amorphous HfO2 with 6.7 OH per nm², reaction [C4H10N]* + HfCp(NMe2)3 → NMe2* + [C4H10N]Hf(C5H5)(NMe2)2 (HfCp(NMe2)3 = (cyclopentadienyl)tris(dimethylamido)hafnium) at a full inhibitor layer of butylamine (bound by BuNH2 + OH* → C4H10N* + H2O; 4.2 per nm²), less one molecule per cell,, 1.19 nm² cell
functional: r2SCAN+rVV10
remark: not checked against measurements; from a constrained structure, not a true saddle; one patch of a glass that a learned potential made; the constraint may raise the top
ETS relative to the separated reactants: 0.48 eV
activation energy Ea referenced to the adsorbed state: 1.29 eV

a-Si3N4 with an areal density of 4.3 per nm² for NH2 and 4.3 per nm² for NH, reaction WF6 → WF5* + F* at a full inhibitor layer of acetic acid (bound by AcOH + NH2* → C2H3O2* + NH3; 4.3 per nm²), 1.16 nm² cell
functional: rev-vdW-DF2//r2SCAN+rVV10
remark: not checked against measurements; its edge-sharing tetrahedra may be unusually reactive; one patch of a glass that a learned potential made; the slab has a lower form
ETS relative to the separated reactants: 0.03 eV
activation energy Ea referenced to the adsorbed state: 0.41 eV
ΔETS, inhibited minus uninhibited surface, each at its best site: 0.35 eV
reaction energy with the products still adsorbed, referenced to the separated reactants: -0.59 eV

BPSG dielectric containing three boron and two phosphorus atoms per 14 silicon atoms (represented by Si28B6P4O75), reaction Si-O + HF → Si-F + H-O of one molecule with one Si-O bond, at one 1.61 Å bond picked for a low product, with the attacked Si bonded to 4 O, and the leaving O to 1 B and 1 Si at an angle of 130° to the bond
functional: r2SCAN on r2SCAN+rVV10 geometries
remark: barely checked against measurements; the glass is a bond-switching model; probably about 0.2 eV too low, to judge by coupled cluster on molecules
E(TS) − E(free molecule) − E(empty glass): 1.26 eV
ΔE‡ relative to the molecule's lowest minimum beside the bond: 1.44 eV

porous organosilicate glass (SiCOH) with a CH3:Si ratio of 2:3 (Si27C18O45H54 model), reaction Si-CH3 + NH3 → Si-NH2 + CH4 of one molecule with one Si-CH3 bond, lowest found in a search over such bonds
functional: r2SCAN on r2SCAN+rVV10 geometries
remark: barely checked against measurements; the glass is a bond-switching model; probably about 0.2 eV too low, to judge by coupled cluster on molecules
E(TS) − E(free molecule) − E(empty glass): 2.12 eV